Simulation summary

compound & space group & case & method & result \\
\hline
intermetallic BaCuZnIn & R3m & - & HSE06 & lowest zone-center optical phonon frequency (negative if imaginary) 47.52 cm-1 \\
Ag$_2$GeSiS$_4$ & Fmm2 & - & r²SCAN & lowest zone-center optical phonon frequency (negative if imaginary) 29.46 cm-1 \\
ZrNbRuC (zirconium niobium ruthenium carbide) & P6$_3$mc & - & PBEsol & lowest zone-center optical phonon frequency (negative if imaginary) 49.96 cm-1; ab-plane electron-phonon resistivity at 300 K 55.05 uOhm cm; phonon-limited resistivity along the c axis at 300 K 83.83 uOhm cm; electron-phonon coupling constant λ 0.916; electron mean free path λ (300 K) 2.679 nm \\
CrGe$_2$ (chromium germanide) & I4/mmm & - & PBEsol & lowest zone-center optical phonon frequency (negative if imaginary) 194.7 cm-1 \\
intermetallic Cd$_4$Co & I4/m & (001) biaxial strain, ε = +2.25% & HSE06 & lowest zone-center optical phonon frequency (negative if imaginary) 40.10 cm-1 \\
InAl$_2$B$_2$N$_5$ & Imm2 & uniaxial strain ∥ [001]: +3%, transverse dimensions constant & PBEsol & lowest zone-center optical phonon frequency (negative if imaginary) 128.8 cm-1 \\
Ag$_3$Sb (silver antimonide) & Pmmn & (010) biaxial strain, ε = +1.5% & r²SCAN & lowest zone-center optical phonon frequency (negative if imaginary) 44.55 cm-1 \\
BaAg2Sn3 & P6/mmm & - & HSEsol & lowest zone-center optical phonon frequency (negative if imaginary) 45.27 cm-1 \\
intermetallic Cr$_2$Ir & Cmcm & +2.25% [100]/[010] shear strain & PET-OMat-S (machine-learned potential) & lowest zone-center optical phonon frequency (negative if imaginary) 98.95 cm-1 \\
Ti$_3$TaC (titanium tantalum carbide) & Pm-3m & - & r²SCAN & lowest zone-center optical phonon frequency (negative if imaginary) 151.1 cm-1 \\
YLu$_2$F$_3$Br$_6$ & C2/m & +1% uniaxial deformation along [001] & HSE06+D3(BJ) & lowest zone-center optical phonon frequency (negative if imaginary) 40.15 cm-1 \\
intermetallic WMoRu$_4$Rh$_2$ & Amm2 & - & PBEsol & lowest zone-center optical phonon frequency (negative if imaginary) 118.7 cm-1; electron-phonon coupling constant λ 0.315; electron mean free path λ (300 K) 9.458 nm \\